| Formula | Symmetry | System | Theory | Remark | Result |
|---|---|---|---|---|---|
| AsFeLi | P4/nmm | (100) surface plane, 7.6 Å thick film | vdW-DF-C09 | doubtful: it includes the strain energy of another functional's geometry | surface energy σ 1.51 J m-2 |
| C₄Si₂Ta₃Ti₃ | P3m1 | - | DFT-r2SCAN | - | electronic DOS in a window of about ±0.4 eV centered on the Fermi energy 0.348 states/eV per atom |